First-principles data

Formula, Space group, System, Theory, Remark, Result
"H-passivated diamond(111), one H on each top C atom", -, "etch step (*C)3CH + CH3(g) → (*C)3C• + CH4(g) (CH3• taking H), A_cell = 0.88 nm²", r²SCAN+rVV10, charges from the smooth valence density, AIM atomic charge of the reacting H at the TS geometry 0.13 e
amorphous 4:1:1 indium-gallium-zinc oxide, -, "Ga atom (neighbours O at 1.86, 1.88 and 1.94 Å; H at 1.55 Å; nearest metal In at 3.01 Å; 1.55 Å from the defect) at an O vacancy holding one H (charge -1; as H on metal; the missing O was bonded to 1 In and 2 Ga; nearest metals Ga at 1.6 Å, In at 1.7 Å, Ga at 2.1 Å, In at 3.5 Å and In at 3.6 Å)", r²SCAN, "such values missed their lab check; a learned potential made the glass; it may ionize in a larger cell; metals trap two of the electrons, and in HSE06 such forms are almost never as stable as charge +1", ⁷¹Ga quadrupolar coupling constant C_Q -29.7 MHz; EFG tensor asymmetry 0.83
(111)-oriented germanium in which every top surface atom carries one H atom, -, "etch step (*Ge)3GeBr + HBr(g) → (*Ge)2GeBr2 + *GeH (HBr breaking the Ge-Ge back bond), A_cell = 1.25 nm²", r²SCAN+rVV10, -, Ge-Br distance at the transition state (a bond that the reaction forms) 3.30 Å; Ge-H distance at the transition state (a bond that the reaction forms) 1.79 Å; bromine–hydrogen separation in the transition state for the bond that breaks 2.24 angstrom; TS bond distance of the Ge–Ge bond cleaved in the reaction 2.95 angstrom; lower-bound value of the transition structure's imaginary frequency 325 1/cm
pristine Ru(0001) slab, -, "band of the C-H stretch of CH bonded to two C and two Ru (2 modes per cell) at the reacting site after the step RuCp2 → C10H9Ru* + H* (RuCp2 dissociates at a C-H bond of a ring), 1.0 nm² per periodic cell", GGA-PBEsol, the product may have lower forms, avg. bond length (stretching bonds) 1.098 angstrom
bare monoclinic HfO2(-111), -, "surface Hf atom (bonded to 6 O, and to F of the adsorbate; 1.1 Å below the adsorbate-free surface's top heavy atom; one of 3 alike) beside reacted TaF5 (split into F4Ta (on Hf and O) and F (on Hf)), coverage 0.76 per nm²", r²SCAN on r²SCAN+rVV10 geometries, other products may be lower, "Bader atomic charge q(Hf) in the electronic ground state 2.65 e; final-state partial charge on Hf from Bader analysis, including the charge of the core hole 2.80 e; peak-to-peak variation of the initial-state hafnium 4f7/2 shift among like atoms 0.17 eV"
wurtzite AlN, "P6_3mc, No. 186", "germanium substitutional on aluminum adjacent to hydrogen at an interstitial site, charge state -1, total spin 1/2, point group approx. Cs", PBEsol on HSE06 geometries, this charge is never the stable one, summed spin population Σρ(Al) 0.15 electrons; summed spin population Σρ(Ge) 0.26 electrons; summed spin population Σρ(H) 0.01 electrons; summed spin population Σρ(N) 0.57 electrons
CHCHCHCHCH(ads) → CHCHCH(ads) + C2H2(ads) on mixed-terminated (Co/Si) CoSi2(110), -, -, harmonic transition-state theory on optB88-vdW//rev-vdW-DF2, the same calculation in rev-vdW-DF2 missed its lab check on barriers, "log10(k_f/s⁻¹) at 200 °C 3.2; log10(k_f/s⁻¹) at 300 °C 4.9; log10(k_f/s⁻¹) at 400 °C 6.0; 300 °C reverse rate constant per site at unit coverages, log10(k/s⁻¹) -2.7"
first intermediate in the aqueous cleavage of the Si-Si bond of Si(SiH3)3-SiH3 (a cluster model of silicon) by water (helped by H3PO4), -, "3 further explicit waters, etchant at 1 mol/L, associative path; at this point: adduct", ωB97M-V/SMD//B3LYP-D4, -, Wiberg bond order between the central Si and the leaving Si 0.48; intrinsic atomic orbital (IAO) charge on the Si center 0.32 e; IAO charge on the leaving Si -0.02 e; Wiberg index of the Si–O bond just formed 0.45
aqueous species Zr(C4H3O6)(OH)2(H2O)2⁻, -, "distorted pentagonal bipyramidal, singlet, ligand bound by 1 alcohol O, 1 alcohol OH and 1 carboxyl O, protonated at coordinated alcohol O; ligand, in any protonation state: L-tartrate", B3LYP-D4/C-PCM with no outer waters, -, longest Zr–OH2 bond length 2.301 angstrom
β-Si3N4(0001) with 6.0 NH2 and 6.0 NH per nm², -, "etch step (*N)2(*NH)Si(CH3) + HCl(g) → (*N)2(*NH)SiCl + CH4(g) (HCl replacing CH3), 1.50 nm² cell", transition-state theory on HSE06-D3(BJ)//r²SCAN+rVV10, r2SCAN+rVV10 missed its lab check on barriers; a higher saddle may lie on the way; a proton is already shared or passed in the adsorbed state; the saddle may be that of another motion, decadic logarithm of the barrier-crossing rate constant in s⁻¹ from the adsorbed state at 25 °C -20.7; decadic logarithm of the barrier-crossing rate constant in s⁻¹ from the adsorbed state at 250 °C -5.6; decadic logarithm of the barrier-crossing rate constant in s⁻¹ from the adsorbed state at 600 °C 2.4
gaseous TaMeCl4, -, name: tetrachloro(methyl)tantalum, binary-encounter-Bethe (BEB) theory on G0W0 levels//ωB97X-D3(BJ), not checked against measurements, Maxwellian electron-impact ionization rate coefficient at T_e = 2 eV 3.7e-16 m³/s; Maxwellian electron-impact ionization rate coefficient at T_e = 3 eV 3.7e-15 m³/s; Maxwellian electron-impact ionization rate coefficient at T_e = 5 eV 2.7e-14 m³/s; Maxwellian electron-impact ionization rate coefficient at T_e = 10 eV 1.5e-13 m³/s
reaction Ru(acac)3* → Ru(acac)2* + acac* on Al-terminated RuAl(100) precovered with 14.9 Al per nm², -, "1.61 nm² cell, acac: acetylacetonate", rev-vdW-DF2, the layer is metastable, "length of the breaking Ru-O bond in the transition state 2.87 angstrom; magnitude of the imaginary vibrational wavenumber at the saddle point, slab kept rigid 59 1/cm; zero-point vibrational energy correction to the forward reaction barrier -0.04 eV"